Calculated properties

* Si(100)-(2×1) surface made up of H–Si–Si–OH dimers with all OH groups on one side of the row, gain peak (mostly the O-H stretch of hydrogen-bonded OH bonded to Si) in the infrared difference spectrum (after less before, reacting groups only, field normal to the surface, 20 cm-1 line width) of the step O-H* + Hf(NEtMe)4 → O-Hf(NEtMe)3* + HNEtMe, cell area 1.2 nm²: r²SCAN+rVV10 (remark: the product may have lower forms) harm. freq. 3068 cm⁻¹